When CuRhNiHf [No. 47] is calculated with DFT-r2SCAN, the E_form is -0.56 eV atom⁻¹. When AlRuMnV [No. 99] is calculated with DFT-r2SCAN, the E_form is -0.43 eV atom⁻¹. We ran r2SCAN+rVV10 on PaKP2 [No. 166] and found that its E_form is -1.04 eV atom⁻¹. We ran DFT-r2SCAN on Y5Ca [No. 123] and found that its E_form is 0.06 eV atom⁻¹. We ran DFT-r2SCAN on SnGa3Ni4Ba2 [No. 115] and found that its E_form is -0.29 eV atom⁻¹. When NpBi2Rb3S6 [No. 12] is calculated with r2SCAN+rVV10, the E_form is -1.27 eV atom⁻¹. We ran DFT-r2SCAN on La2CuIn8 [P4/mmm] and found that its E_form is -0.44 eV atom⁻¹. When inverse Heusler Fe2CoSi [F-43m] is calculated with DFT-r2SCAN, the E_form is -0.32 eV atom⁻¹. When V3P4O14 [No. 14] is calculated with r2SCAN+U, the E_form is -2.50 eV atom⁻¹. We ran DFT-r2SCAN on SnPd3La2Ge4 [No. 115] and found that its E_form is -0.77 eV atom⁻¹. When YbB2O4 [No. 60] is calculated with DFT-r2SCAN, the E_form is -2.85 eV atom⁻¹. When TiTcBe4 [F-43m] is calculated with DFT-r2SCAN, the E_form is -0.44 eV atom⁻¹.